DFT results

[HSE06] HfSi5C4Ge2 [P3m1]: cell volume per atom = 14.1 A^3/atom
[PBEsol] F6 Ge1 Li1 Rb1 [P312], shear strain of +1.2% between the [0001] and [1-100] directions: lowest zone-center optical phonon frequency (negative if imaginary) = 62.47 cm⁻¹, mean clamped-ion dielectric constant = 1.938, static refractive index n(0) averaged over directions = 1.392
[mBEEF] BaSrZnCd3Al2Si2 [P1]: average DOS within approximately ±0.4 eV of the Fermi level = 0.262 states/eV per atom
[PBEsol] C4 Ca1 N4 Pb1 S4 [C2]: heat of formation = -0.15 eV per atom
[HSE06] AuAg2In [I4/mmm] (remark: without LO-TO splitting): highest phonon wavenumber at q = 0 (without LO–TO splitting) = 143 cm⁻¹
[PBEsol] AgCu2Al [Pmm2]: cell volume per atom = 13.5 A^3/atom
[r²SCAN] intermetallic TiMo2Ru [I4/mmm]: cell volume per atom = 15.1 A^3/atom
[r²SCAN] gallium aluminum arsenide Ga2AlAs3 [P3m1], ε_biax = +1.2% in the (0001) plane: lowest zone-center optical phonon frequency (negative if imaginary) = 40.73 cm⁻¹
[r²SCAN+D3(BJ)-ATM] calcium indium selenide CaIn2Se4 [I422] (remark: doubtful): conduction-band effective mass = 0.35 m_e
[r²SCAN+rVV10] α-GeS, uniaxial strain ε = +1.6% along [001]: energy relative to the unstrained structure = 0.454 meV atom⁻¹, σ (uniaxial, tension positive) = 0.431 GPa
[PBEsol+SOC] calcium platinum manganese silicide CaPtMnSi2 [I-4m2]: average DOS within approximately ±0.2 eV of the Fermi level = 0.738 states/eV per atom, largest local magnetic moment (spin contribution) = 2.720 μB, largest absolute orbital contribution to an atom's magnetic moment = 0.010 μB
[PBEsol] As4 Ge2 Hg1 Mg1 [I-4], uniaxial strain ε = +1.2% along [001] (remark: without LO-TO splitting): highest phonon wavenumber at q = 0 (without LO–TO splitting) = 290 cm⁻¹
[LDA] cesium lanthanum indium iodide CsLaIn2I6 [R3]: heat of formation = -1.40 eV per atom
[PBEsol] Cs2Hg3Zr2S8 [P-1]: lowest zone-center optical phonon frequency (negative if imaginary) = 22.01 cm⁻¹, mean clamped-ion dielectric constant = 5.727, static refractive index n(0) averaged over directions = 2.393
[r²SCAN] yttrium gallium telluride Y2GaTe [R-3m]: electrical resistivity at 300 K = 46.8 μΩ-cm
[r²SCAN-L] intermetallic MgAuZn2 [I4/mmm]: average DOS within approximately ±0.2 eV of the Fermi level = 0.230 states/eV per atom, avg. Fermi velocity v_F = 10.19 10⁵ m/s, ħω_p (directional average) = 6.891 eV, unscreened plasma energy in the basal plane = 7.418 eV, c-axis Drude plasma frequency = 5.694 eV, ⟨ρλ⟩ (orientational average) = 12.60 10⁻¹⁶ Ω m²
[HISS] aluminum boride AlB2 [P6/mmm]: lowest zone-center optical phonon frequency (negative if imaginary) = 315.8 cm⁻¹
[PBEsol] intermetallic NbRhCo4 [F-43m]: cell length a = 6.596 angstrom, ρ = 9.989 g/cm³, average nearest-neighbor distance ⟨d_NN⟩ = 2.460 angstrom
[AM05] Al4 As1 In1 P4 [R3m]: heat of formation = -0.43 eV per atom
[HSE06+D3(BJ)] Mo1 S3 Te1 W1 [P3m1]: computed minimum direct band gap = 1.235 eV
[PBEsol] silver cadmium scandium selenide AgCdScSe3 [Cm] (remark: without LO-TO splitting): highest phonon wavenumber at q = 0 (without LO–TO splitting) = 288 cm⁻¹
[LDA] scandium gallium phosphide Sc2GaP [Cmcm] (remark: doubtful: it includes the strain energy of another functional's geometry): heat of formation = -1.10 eV per atom
[PBEsol] intermetallic ScNiCuZn [F-43m] (remark: without LO-TO splitting): highest phonon wavenumber at q = 0 (without LO–TO splitting) = 267 cm⁻¹
[HISS] As1 Ga2 In2 P2 Sb1 [P2], ε_biax = -2% in the (100) plane: computed minimum direct band gap = 1.058 eV, energy relative to the unstrained structure = 7.403 meV atom⁻¹, mean in-plane stress σ_∥ (positive = tensile) = -2.412 GPa